Computed values

* wurtzite-structure Al$_{0.75}$Sc$_{0.25}$N with 6.25% cation-site occupancy by zirconium and 2.08% charge-compensating metal-site vacancies, (0001) film under -1% biaxial strain, one quasirandom Al$_{32}$Sc$_{12}$Zr$_3$N$_{48}$ supercell, lowest of the unconstrained polarization-reversal paths found, 48 f.u. reversed: r2SCAN+rVV10 transition-state cell volume normalised by the number of cation sites 22.77 Å3, axial ratio c/a of the saddle-point configuration 1.542, computed bandgap energy (at the transition state) 2.62 eV
* polar orthorhombic (Pca21) HfO2 with Sn on 6.25% of the cation sites, clamped to the polar phase's (111) plane at -2% biaxial strain, in its own lowest orientation, one quasi-random Hf30Sn2O64 cell: r2SCAN+rVV10 cell volume normalised by the number of cation sites 32.32 Å3, mean biaxial stress (tension positive) -9.0 GPa
* Pca2₁ HfO$_2$ with 12.5% Ce on the cation sites, epitaxial constraint: polar phase (111), biaxial strain -2%, orientation of lowest energy for this phase, 1 SQS, Hf$_{28}$Ce$_4$O$_{64}$: r2SCAN+rVV10 cell volume normalised by the number of cation sites 33.43 Å3, mean biaxial stress (tension positive) -7.7 GPa
* h-BN-like Al$_{0.75}$Sc$_{0.25}$N with 6.25% Si and 2.08% compensating vacancies on the cation sublattice, constrained to be planar, wz (0001) in-plane lattice, ε$_∥$ = +2%, 1 SQS, Al$_{32}$Sc$_{12}$Si$_3$N$_{48}$: r2SCAN+rVV10 cell volume normalised by the number of cation sites 20.42 Å3, c-to-a ratio 1.340, mean biaxial stress (tension positive) -13.8 GPa
* non-polar orthorhombic HfO$_2$ (space group Pbcn) co-doped with 12.5 cat.% Y and 6.25 cat.% Mo, zero pressure, one Hf$_{26}$Y$_4$Mo$_2$O$_{64}$ SQS: r2SCAN+rVV10 cell volume normalised by the number of cation sites 36.84 Å3
* wurtzite AlN with Ca on 16.7% of the cation sites and Si on 16.7% of the cation sites, (0001) film at -1% biaxial strain, one quasi-random Al32Ca8Si8N48 cell, uniform polarization reversal through the layered hexagonal structure: r2SCAN+rVV10 transition-state cell volume normalised by the number of cation sites 21.31 Å3, axial ratio c/a of the saddle-point configuration 1.576, computed bandgap energy (at the transition state) 2.48 eV
* ZrO$_2$:Mg (Pca2₁, 6.25% cation-site substitution, 3.12% of O sites vacant for charge balance), epitaxial constraint: polar phase (111), biaxial strain +2%, orientation of lowest energy for this phase, 1 SQS, Zr$_{30}$Mg$_2$O$_{62}$: r2SCAN+rVV10 (remark: the best-oriented polar phase is strongly distorted) cell volume normalised by the number of cation sites 34.28 Å3, mean biaxial stress (tension positive) 3.3 GPa
* antipolar orthorhombic (Pbca) ZrO2 with La on 6.25% of the cation sites and compensating vacancies on 1.56% of the O sites, clamped to the polar phase's (001) plane at +1% biaxial strain, in its own lowest orientation, one quasi-random Zr30La2O63 cell: r2SCAN+rVV10 cell volume normalised by the number of cation sites 34.57 Å3, mean biaxial stress (tension positive) 2.7 GPa
* antipolar orthorhombic (Pbca) ZrO2 with Ca on 6.25% of the cation sites and Mo on 6.25% of the cation sites, stress-free, one quasi-random Zr28Ca2Mo2O64 cell: r2SCAN+rVV10 cell volume normalised by the number of cation sites 33.71 Å3
* cation-codoped polar orthorhombic Hf$_{0.5}$Zr$_{0.5}$O$_2$ containing Y (6.25% of cation sites) and Ta (6.25% of cation sites), (001) film under +2% biaxial strain, one quasirandom Hf$_{14}$Zr$_{14}$Y$_2$Ta$_2$O$_{64}$ supercell, lowest of the unconstrained polarization-reversal paths found, 32 f.u. reversed: r2SCAN+rVV10 transition-state cell volume normalised by the number of cation sites 34.89 Å3, computed bandgap energy (at the transition state) 4.28 eV
* zinc blende AlN with Ga on 8.33% of the cation sites and Gd on 8.33% of the cation sites, stress-free, one quasi-random Al40Ga4Gd4N48 cell: r2SCAN+rVV10 cell volume normalised by the number of cation sites 22.08 Å3
* Be-substituted Pbca Hf$_{0.5}$Zr$_{0.5}$O$_2$ (antipolar orthorhombic), Be/(all cations) = 3.12%, compensating O vacancy site fraction = 1.56%, epitaxial constraint: polar phase (111), biaxial strain -2%, orientation of lowest energy for this phase, 1 SQS, Zr$_{16}$Hf$_{15}$BeO$_{63}$: r2SCAN+rVV10 cell volume normalised by the number of cation sites 32.71 Å3, mean biaxial stress (tension positive) -6.0 GPa